{"compound": "Zn5S4Te", "space_group": "R3m", "method": "PET-OMAD-S+D3(BJ) (machine-learned potential)", "volume [Å³ per atom]": 20}
{"compound": "GaB3N2P2", "space_group": "P3m1", "system": "on the lattice of AlB3N2P2", "method": "r2SCAN+rVV10", "hole mass (harmonic mean over directions) [m_e]": 1.298}
{"compound": "tetragonal GdRuNiSi2", "space_group": "I-4m2", "system": "+2.25% uniaxial strain along [001]", "method": "DFT-PBE", "density of states within about 0.2 eV of the Fermi level [states/eV per atom]": 0.490, "spin polarisation near the Fermi level [%]": 0.25, "largest spin moment on one atom [μB]": 6.802, "energy relative to the unstrained cell [meV/atom]": 4.149, "uniaxial stress, positive in tension [GPa]": 3.676}
{"compound": "monoclinic In6Te7", "space_group": "P2_1/m", "method": "MACE-MPA-0 (machine-learned potential)", "remark": "without LO-TO splitting", "highest zone-center phonon frequency [cm⁻¹]": 177}
{"compound": "orthorhombic ordered Hf0.25Zr0.75O2", "space_group": "C222", "system": "-1.5% biaxial strain in the (100) plane", "method": "DFT (LDA)", "lattice constant a [Å]": 5.721, "lattice constant b [Å]": 10.39, "lattice constant c [Å]": 5.529, "density [g/cm³]": 5.862, "mean distance to the nearest neighbour [Å]": 2.044, "shortest distance from Zr to its first shell of neighbours [Å]": 2.050}
{"compound": "Ti5Al2C3 MAX phase", "method": "DFT (LDA)", "density of states within about 0.2 eV of the Fermi level [states/eV per atom]": 0.332}
{"compound": "Ti3ReS5Se3", "space_group": "P3m1", "method": "r2SCAN+D3(BJ)-ATM", "formation energy [eV per atom]": -1.1}
{"compound": "fluorite-type CoSi2", "space_group": "Fm-3m", "method": "DFT-PBEsol", "density of states within about 0.2 eV of the Fermi level [states/eV per atom]": 0.339, "mean Fermi velocity [10⁵ m/s]": 7.552}
{"compound": "rhombohedral AlNb2Mo3Co7", "space_group": "R3m", "method": "SevenNet-l3i5 (machine-learned potential)", "elastic constant C44 [GPa]": 60.44, "Poisson's ratio (Hill average)": 0.364, "longitudinal speed of sound in a polycrystal [km/s]": 6.213, "transverse speed of sound in a polycrystal [km/s]": 2.876, "elastic Debye temperature [K]": 410.8}
{"compound": "tetragonal ordered In0.5Al0.5Sb", "space_group": "P-4m2", "system": "-2.25% biaxial strain in the (001) plane, other dimensions held", "method": "MACE-MPA-0 (machine-learned potential)", "lowest optical phonon at the zone centre (negative if imaginary) [cm⁻¹]": 48.98}
{"compound": "hexagonal ordered In0.5Ga0.5S0.5Se0.5", "space_group": "P-6m2", "method": "SevenNet-0+D3(BJ) (machine-learned potential)", "lowest optical phonon at the zone centre (negative if imaginary) [cm⁻¹]": 17.95}
{"compound": "rhombohedral Ag3SbSe3", "space_group": "R3c", "method": "PET-OMat-S+D3(BJ) (machine-learned potential)", "bulk modulus [GPa]": 29}
{"compound": "ordered Sn0.5Ge0.5Sb2S4", "system": "ultrathin sheet", "method": "HSE06@PBE", "remark": "doubtful: the step to a band edge, which was taken from another method's bands, may not hold here", "ionization potential [eV]": 6.2}
{"compound": "Pt5Ni3Si8", "space_group": "Pm", "system": "at 4.5 GPa", "method": "WC", "calculated band gap [eV]": 0.0}
{"compound": "tetragonal Pb3S2Se", "space_group": "I4/mmm", "system": "+2.4% biaxial strain in the (001) plane", "method": "SevenNet-l3i5 (machine-learned potential)", "energy relative to the unstrained cell [meV/atom]": 11.21, "mean in-plane stress, positive in tension [GPa]": 2.518}
{"compound": "orthorhombic Si2GeO6", "space_group": "C222", "system": "-2.4% biaxial strain in the (001) plane", "method": "DFT-PBEsol", "remark": "doubtful", "energy relative to the unstrained cell [meV/atom]": 6.406}